First-principles data

compound  symmetry  case  theory  remark  result
an O vacancy in amorphous Sn-Zn oxide (Sn:Zn = 2:1)  -  mean over sites, Fermi level at the conduction band minimum, against ½O2  r²SCAN  a learned potential made the glass; not checked against measurements; some of its traps are shallow in r2SCAN, and may ionise in a larger cell  formation energy at charge 0 3.42 eV
CH3NHCH2 adsorbed on Co/Si-terminated CoSi2(110)  -  -  r²SCAN+rVV10//rev-vdW-DF2  the same calculation in rev-vdW-DF2 missed its lab check  formation energy relative to CH4(g), NH3(g) and H2(g) 0.92 eV
Si-terminated IrSi(011) (axes b < a < c) with 15.3 Si per nm² preadsorbed plus adsorbed atomic H  -  1.57 nm² cell  rev-vdW-DF2  this method missed its lab check on clean surfaces; the surface itself rearranges; the layer is metastable  energy of formation from H2(g) -0.80 eV; weakening of adsorption relative to the clean surface (positive if weaker) -0.44 eV
TiSi2  Cmcm  neutral Si vacancy  PBEsol on r²SCAN geometries  not checked against measurements  formation energy referenced to bulk Si 1.14 eV
MoBr2 adsorbed on Mo(110) precovered with 6.2 Br per nm²  -  1.12 nm² cell  optB88-vdW//rev-vdW-DF2  the same calculation in rev-vdW-DF2 missed its lab check on clean surfaces  E_f [reference phases: Mo(s), HBr(g), H2(g)] -1.47 eV; weakening of adsorption relative to the clean surface (positive if weaker) 1.94 eV
F interstitial in amorphous Ga-Zn-O (Ga:Zn = 5:1)  -  at a site where it rests at charge -1 as a fluoride ion, with F bonded to Ga at 2.09 Å, Ga at 2.10 Å, Ga at 2.23 Å, Ga at 2.30 Å, Fermi level at the conduction band minimum, against ½F2  DD-PBE0  a learned potential made the glass; not checked against measurements; one site in one model  formation energy at charge -1 -4.14 eV
missing O atom near the interface of amorphous La2O3 with amorphous HfO2  -  2.3 Å into the amorphous La2O3 from interface 1, at a site bonded to 4 La, Fermi level at the VBM of amorphous La2O3, against O2 molecules  HISS  one site in one model; includes a wider rearrangement of the stack; a lower structure may be missing; not checked against measurements  formation energy of the defect with charge q = +2 -2.47 eV
adsorbed SiH3SiHSiH3 on the mixed Ru/Si-terminated (110) surface of CsCl-type RuSi with a precoverage of 7.2 Cl atoms per nm²  -  0.97 nm² cell  optB88-vdW//rev-vdW-DF2  the same calculation in rev-vdW-DF2 missed its lab check on clean surfaces; the surface itself rearranges; the layer rearranges into a higher form than its reference, and a lower one may exist; an adsorbate has partly split; an adsorbed state may be short-lived  ΔE_form (ref. SiH4(g) and H2(g)) -1.72 eV
atomic H adsorbed on Al-terminated RuAl(100) precovered with 6.5 CH3 per nm²  -  1.07 nm² cell  rev-vdW-DF2  this method missed its lab check on clean surfaces  energy of formation from H2(g) -0.36 eV; weakening of adsorption relative to the clean surface (positive if weaker) -0.17 eV
near-interfacial O_i defect in an a-HfO2/a-Al2O3 stack  -  1.8 Å into the amorphous HfO2 from interface 1, bonded to 2 Al + 1 O at charge +2, bonded to 4 Al at charge -2, Fermi level at the VBM of amorphous HfO2, against O2 molecules  HISS  one site in one model; its depth differs with its charge; not checked against measurements  formation energy of the defect with charge q = +1 -0.14 eV
In vacancy close to the interface between Al2O3 and the cation-terminated (001) surface of In0.5Ga0.5As  -  9.3 Å into the In0.5Ga0.5As from interface 2, the lower cation-terminated (001) face of In0.5Ga0.5As against Al2O3, at a site bonded to 4 As, Fermi level at the VBM of In0.5Ga0.5As, against tetragonal In  HISS  one site in one model; a hybrid's energy for a metal is a doubtful reference; not checked against measurements  formation energy of the defect with charge q = -1 4.56 eV; formation energy of the defect with charge q = -2 5.12 eV; formation energy of the defect with charge q = -3 5.98 eV
HCOO adsorbed on Rh(111) precovered with 1.9 (MeCp) per nm²  -  1.57 nm² cell  r²SCAN+rVV10//rev-vdW-DF2  the same calculation in rev-vdW-DF2 missed its lab check on clean surfaces; the slab's lower magnetic state isn't used  formation energy relative to H2O(g), CH4(g) and H2(g) 1.07 eV
SiH2Cl adsorbed on Co/Si-terminated CoSi(100) precovered with 3.4 CO per nm²  -  1.17 nm² cell  RPBE//rev-vdW-DF2  the same calculation in rev-vdW-DF2 missed its lab check on clean surfaces  formation energy relative to SiH4(g), HCl(g) and H2(g) -1.40 eV; weakening of adsorption relative to the clean surface (positive if weaker) -0.01 eV
CH2CHCHCH adsorbed on Ir(100)  -  -  RPBE//rev-vdW-DF2  the same calculation in rev-vdW-DF2 missed its lab check  ΔE_form (ref. CH4(g) and H2(g)) 3.67 eV
near-interfacial O_i defect in an a-HfO2/a-In2O3 stack  -  1.0 Å into the amorphous In2O3 from interface 1, bonded to 1 Hf + 2 In at charge +2, bonded to 2 Hf + 2 In at charge -2, Fermi level at the VBM of amorphous In2O3, against O2 molecules  r²SCAN  one site in one model; the defect moves or rebonds away from this site; not checked against measurements  formation energy of the defect with charge q = +2 -0.08 eV
O vacancy near the interface of m-ZrO2(001) on a-SiO2  -  0.5 Å into the monoclinic ZrO2 from interface 2, at a site bonded to 1 Si + 2 Zr, Fermi level at the VBM of monoclinic ZrO2, against O2 molecules  HISS  one site in one model; not checked against measurements  formation energy of the defect with charge q = +1 2.08 eV; formation energy of the defect with charge q = 0 6.19 eV
H_i near Al2O3/In-terminated InP(001)  -  6.1 Å into the InP from interface 2, the lower cation-terminated (001) face of InP against Al2O3, bonded to 1 P at charge +1, bonded to 1 In at charge -1, Fermi level at the VBM of InP, against H2 molecules  r²SCAN  one site in one model; not checked against measurements  formation energy of the defect with charge q = +1 0.34 eV; formation energy of the defect with charge q = 0 1.55 eV
Ge monovacancy near the interface between SiO2 and Ge(001)  -  4.9 Å into the Ge from interface 1, at a site bonded to 4 Ge, Fermi level at the VBM of Ge, against Ge  r²SCAN  one site in one model; a nearby site is lower; a lower state of another sort isn't counted; not checked against measurements  formation energy of the defect with charge q = -4 4.20 eV
SiH3 on Si-terminated Mo3Si(110) with 14.8 F atoms per nm² preadsorbed  -  1.35 nm² cell  r²SCAN+rVV10//rev-vdW-DF2  the same calculation in rev-vdW-DF2 missed its lab check on clean surfaces; the surface itself rearranges; the layer rearranges into a lower form than its reference; the layer has a lower arrangement that the search missed; may include a further rebuilding of the surface  ΔE_form (ref. SiH4(g) and H2(g)) -0.28 eV; weakening of adsorption relative to the clean surface (positive if weaker) 1.03 eV
an interstitial N2 molecule in amorphous In-Ga-Zn oxide (In:Ga:Zn = 1:1:4)  -  at a site beside a void where it rests at charge 0 as an N2 molecule, with N bonded to no metal, and N bonded to Zn at 2.46 Å, Fermi level at the conduction band minimum, against N2 gas  HISS  a learned potential made the glass; not checked against measurements; without dispersion; one site in one model; includes a lasting rearrangement of the glass  formation energy at charge 0 1.48 eV
O-site N near the a-HfO2/a-InGa3Zn2O8 interface  -  1.5 Å into the amorphous InGa3Zn2O8 from interface 1, at a site bonded to 2 Ga + 1 Hf, Fermi level at the VBM of amorphous InGa3Zn2O8, against N2 molecules and O2 molecules  r²SCAN  one site in one model; includes a wider rearrangement of the stack; not converged with the cell's size; not checked against measurements  formation energy of the defect with charge q = +1 2.42 eV
ring-closed C(CHCH2)CCCHCH adsorbed on the aluminum-terminated (100) face of NiAl  -  -  optB88-vdW//rev-vdW-DF2  the same calculation in rev-vdW-DF2 missed its lab check  ΔE_form (ref. CH4(g) and H2(g)) 6.24 eV
S vacancy near the interface of amorphous HfO2 on monolayer MoS2  -  1.5 Å into the monolayer MoS2 from interface 1, at a site bonded to 3 Mo, Fermi level at the VBM of monolayer MoS2, against orthorhombic S8  r²SCAN+rVV10  one site in one model; a nearby site is lower; a lower state of another sort isn't counted; a broken-symmetry spin state; not checked against measurements  formation energy of the defect with charge q = -1 4.41 eV
Hf(N(CH3)2)3Cp adsorbed on Si-terminated HfSi(210) (axes b < c < a)  -  -  rev-vdW-DF2  this method missed its lab check  formation energy referenced to the free CpHf(N(CH3)2)3 molecule -1.62 eV; E_f (vs. Hf(s), CH4(g), NH3(g), H2(g)) 7.47 eV
AlH(CH3) adsorbed on Al/Cu-terminated η2-CuAl(001) (axes b < c < a)  -  -  optB88-vdW//rev-vdW-DF2  the same calculation in rev-vdW-DF2 missed its lab check  E_f relative to Al(s) and CH4(g) -0.44 eV
interstitial H near the interface of Al2O3 on Ge(001)  -  5.8 Å into the amorphous Al2O3 from interface 2, the lower (001) face of Ge against Al2O3, bonded to 1 O at charge +1, bonded to 2 Al at charge -1, Fermi level at the VBM of Ge, against H2 molecules  r²SCAN  one site in one model; includes a wider rearrangement of the stack; not checked against measurements  formation energy of the defect with charge q = +1 -0.89 eV
Al-site Zn near the a-Al2O3/a-In3GaZn2O8 interface  -  1.2 Å into the amorphous Al2O3 from interface 2, at a site bonded to 4 O, Fermi level at the VBM of amorphous In3GaZn2O8, against hcp Zn and fcc Al  r²SCAN  one site in one model; not checked against measurements  formation energy of the defect with charge q = -1 5.75 eV
Hf replacing Si near the interface of HfO2 on Si(001)  -  1.3 Å into the Si from interface 2, the lower (001) face of Si against HfO2, at a site bonded to 4 Si, Fermi level at the VBM of Si, against hcp Hf and Si  HISS  one site in one model; includes a wider rearrangement of the stack; its depth differs with its charge; a hybrid's energy for a metal is a doubtful reference; not checked against measurements  formation energy of the defect with charge q = +1 2.07 eV
AlH(CH3) adsorbed on Al-terminated D023-ZrAl3(110)  -  -  optB88-vdW//rev-vdW-DF2  the same calculation in rev-vdW-DF2 missed its lab check  E_f relative to Al(s) and CH4(g) -0.26 eV
interstitial H near the interface of ZrO2/SiO2 on Si(001)  -  0.7 Å into the amorphous SiO2 from interface 2, the first interface of SiO2 with ZrO2, bonded to 1 O at charge +1, bonded to 2 Zr at charge -1, Fermi level at the VBM of Si, against H2 molecules  r²SCAN  one site in one model; its depth differs with its charge; not checked against measurements  formation energy of the defect with charge q = -1 0.59 eV
Al vacancy near the SiO2/polar-Al0.25Ga0.75N interfaces  -  3.9 Å into the Al0.25Ga0.75N from interface 2, the N face, (000-1), of Al0.25Ga0.75N against SiO2, at a site bonded to 4 N, Fermi level at the VBM of Al0.25Ga0.75N, against fcc Al  HSE  one site in one model; a hybrid's energy for a metal is a doubtful reference; not checked against measurements  formation energy of the defect with charge q = 0 9.55 eV; formation energy of the defect with charge q = -1 11.27 eV